DFT results

HSE06-D3(BJ)//r2SCAN+rVV10 run on Cl/Si(111) at a coverage of one Cl on every top-layer Si atom, etch step (*Si)3SiCl + H2O(g) → (*Si)3Si(OH) + HCl(g) (H2O replacing Cl), 1.15 nm² cell (remark: r2SCAN+rVV10 missed its lab check on barriers) finished: Ea (from the adsorbed state) = 1.17 eV, ETS (relative to separated reactants) = 1.06 eV, ΔE‡_rev (adsorbed products → TS) = 1.12 eV, overall activation barrier including desorption (largest uphill energy difference from any state to a later one) = 1.17 eV
RPBE//rev-vdW-DF2 run on Al(CH2CHCH2)Cl(a) → Al(CH2CHCH2)(a) + Cl(a) on the Al-terminated (100) face of NiAl (remark: this method puts whole depositions too far uphill) finished: energy of reaction with all species adsorbed separately = 0.03 eV
DD-PBE0 on HSE06 geometries run on 4H-SiC (P63mc), Mg on Si's site next to interstitial O, 4H polytype, charge +1, spin 1/2, on the quasi-cubic site of Si, about C1 symmetry, nucleus: C with 3 Si at 1.86 to 1.87 Å and 1 Mg at 2.10 Å, with the most spin finished: carbon-13 contact hyperfine coupling = 39.9 MHz, axial component b of the carbon-13 hyperfine tensor (A∥ = a + 2b) = 46.7 MHz, Voronoi spin population of the atom = 0.486 electrons
HSE06 ΔSCF on r2SCAN geometries run on GaN, (Zn_{Ga} + V_{N}) complex, charge 0, atom: Zn with 3 N at 1.97 Å, part of the defect (remark: such values missed their lab check, which had only other elements) finished: Zn 2p core-level binding energy shift relative to substitutional Zn on the Ga site in charge state -1 = 1.13 eV
transition-state theory on rev-vdW-DF2//r2SCAN+rVV10 run on clean GaAs (110), reaction CCl4(g) → CCl3* + Cl* (dissociative adsorption; CCl3 goes to the As atom and Cl to the Ga atom) at two bonded surface atoms (bare Ga and bare As), 1.35 nm² cell (remark: r2SCAN+rVV10 missed its lab check on barriers) finished: log10 r (r in s⁻¹ per free site), from the gas phase at 1 Torr and 400 °C = 1.9, log10 r (r in s⁻¹ per free site), from the gas phase at 1 Torr and 550 °C = 2.1, log10 r (r in s⁻¹ per free site), from the gas phase at 1 Torr and 700 °C = 2.3, log10 of the rate constant in s⁻¹ from the adsorbed state at 400 °C = 10.0, log10 of the rate constant in s⁻¹ from the adsorbed state at 550 °C = 10.6, log10 of the rate constant in s⁻¹ from the adsorbed state at 700 °C = 10.9
r2SCAN-D4/SMD//B3LYP-D4 run on oxidation of the Si-C bond in Si(OSiH3)2(OH)-CH3 (a low-k organosilicate cluster model) by peroxyacetic acid in aqueous solution, 3 further explicit waters, etchant at 1 mol/L, multistep oxidation (remark: this method missed its lab check) finished: effective activation Gibbs energy at 25 °C (maximum rise above the lowest preceding minimum, reactants included) = 97.1 kJ mol⁻¹, log₁₀(k_TST/s⁻¹) per bond (25 °C, [etchant] = 1 M) = -4.2
rev-vdW-DF2 run on Si-terminated PtSi(011) with subsurface interstitial F, axes b < a < c, 1.3 F atoms/nm², most stable site 2.37 to 4.73 Å deep finished: frequency ν of the softest of the three localized F modes with the host held fixed = 160 1/cm, F local vibrational mode (LVM) frequency, middle of three, host frozen = 267 1/cm, frozen-host frequency of the hardest of the three vibrational modes of the fluorine atom = 626 1/cm
transition-state theory with Eckart tunneling on PW6B95-D3(BJ)//ωB97X-D3(BJ) run on gas-phase protolysis MoH2(EtCp)2 + HCl → MoH(EtCp)2Cl + H2 (remark: the same calculation in ωB97M-V missed its lab check on rates) finished: log10 of the high-pressure-limit rate constant (cm³ molecule⁻¹ s⁻¹) at 100 °C = -26.7, log10 of the high-pressure-limit rate constant (cm³ molecule⁻¹ s⁻¹) at 200 °C = -23.8, log10 of the high-pressure-limit rate constant (cm³ molecule⁻¹ s⁻¹) at 300 °C = -21.9, log10 of the high-pressure-limit rate constant (cm³ molecule⁻¹ s⁻¹) at 400 °C = -20.6